{"formula": "AgAu₃Hg₂O₈", "sg": "P-1", "xc": "DFT-PBEsol", "energy of mixing from Ag2HgO4 and Au2HgO4 in the I41/a structure [meV/atom]": -3.654}